Simulation summary

[harmonic transition-state theory on r²SCAN+rVV10//rev-vdW-DF2] the reaction CH2CHCCH* + O* → CHCHCCH* + OH* on Mo(110) (remark: the same calculation in rev-vdW-DF2 missed its lab check on barriers): log10 of the forward rate coefficient in s⁻¹ per surface site at 200 °C, for unit coverages of the reactants = -1.7, log10 of the forward rate coefficient in s⁻¹ per surface site at 300 °C, for unit coverages of the reactants = 0.8, log10 of the forward rate coefficient in s⁻¹ per surface site at 400 °C, for unit coverages of the reactants = 2.6, log10(k_rev/s⁻¹) at 300 °C, per site at unit coverages = 7.5
[harmonic transition-state theory on rev-vdW-DF2] RuOF* → RuF* + O* on Ru(0001) (remark: this method missed its lab check on barriers): log10 of the forward rate constant in s⁻¹ at 200 °C = 10.3, log10 of the forward rate constant in s⁻¹ at 300 °C = 10.7, log10 of the forward rate constant in s⁻¹ at 400 °C = 11.0, log10(k_rev/s⁻¹) at 300 °C, per site at unit coverages = 3.9